YMg2 Laves phase, H in an interstitial position (H(i))
functional: DFT-r2SCAN
binding energy of one added H atom: 0.58 eV
volume that one added H atom takes up: 1.0 Å³
change of the cell's net moment with one H atom added: 0.00 μB

CdTe grown in a hydrogen ambient (10^0 bar, 700 °C, anion share 0.1) with P at a doping level of 10^17 cm⁻³
functional: VASP (PBEsol)
log10 of the holes per cm³: 16.96
log10 of the compensating charge per cm³: 15.34
log10 of the solubility per cm³: 19.23
supersaturation: -0.565 eV

0.7 µm of GaAs, doped to 1e15 cm⁻³
functional: DFT-PBEsol
energy above the binaries: 0.0 meV per atom

ordered BeTe0.25Se0.75 (11-20) (space group R3m, No. 160), against: water
functional: r²SCAN+rVV10
semilocal ionisation energy: 5.06 eV
semilocal electron affinity: 2.88 eV

cesium hydrogen sulfide (space group I4/m, No. 87)
functional: r²SCAN+rVV10
net magnetic moment: 0.00 μB per atom

KIn3Cl4 (space group P21/m)
functional: r²SCAN+rVV10
formation energy: -1.30 eV per atom

lithium hexafluorotitanate (space group I4/mmm, No. 139)
functional: r²SCAN+rVV10
net magnetic moment: 0.00 μB per atom

CsCu3S2 (space group P-3m1, No. 164), H in an interstitial position (H(i))
functional: r²SCAN+rVV10, against HSE06's band edges
defect's donor level, below the conduction-band bottom: 2.07 eV
defect's acceptor level, above the valence-band top: 1.55 eV
defect's deepest level, from the nearer band edge: 1.05 eV

WReSiB (space group Cmcm, No. 63)
functional: DFT-r2SCAN
net magnetic moment: 0.00 μB per atom

Ru (10-11) TB containing 2 Si solutes
functional: VASP (PBEsol)
work of separation: 5.32 J/m²
embrittling potency: 0.754 eV per solute
boundary expansion: 0.902 Å

GeIBr (space group R-3m, No. 166)
functional: HSE06+D3
theoretical least direct gap: 2.81 eV
density: 4.94 g/cm³
energy above competing phases: 12 meV/atom

Li3Ba4AgP2 (space group R3m, No. 160)
functional: DFT-r2SCAN
volume: 31.8 Å³ per atom

Sr3Rh4Pb4 (space group I4/mmm, No. 139)
functional: DFT-PBE
net magnetic moment: 0.00 μB per atom

HO–Si(O)–Si–F surface dimer
functional: Quantum ESPRESSO (PBE, equivalent core)
Si 2p shift of the left atom: 1.23 eV

GaN with 26% AlN, doped with 10^15 cm⁻³ Mg, grown at 800 °C with anion share 1 and 10^0 bar of hydrogen, annealed at 800 °C
functional: our DFT code (r²SCAN)
remark: hydrogen from H2 or its compound with the anion, whichever gives it the lower chemical potential
Fermi level at 300 K: 0.299 eV
acceptor level: 0.241 eV

Cs2Mg(OCN)4 (space group I-42m)
functional: DFT-r2SCAN
theoretical band gap: 5.11 eV